ordered Sn0.5Ge0.5O2 (space group Cmmm, orthorhombic) | r2SCAN meta-GGA | volume: 10.7 Å³/atom
Y4RuNi3 (space group P4/mmm, tetragonal) | r2SCAN meta-GGA | density of states within about 0.4 eV of the Fermi level: 0.553 states/eV per atom